Computed values

Compound; Space group; System; Functional; Calculated band gap [eV]
KHg₂AlS₄; I222, No. 23; external pressure of 1 GPa; RS-DDH; 2.78
Ti2NbCo6Ga3; Immm; -; r²SCAN+rVV10; 0.00
TaNb2Mo3; Cmmm; -; WC; 0.00
Rb₃NbO₄; I4/mmm, No. 139; -; HSE06; 1.04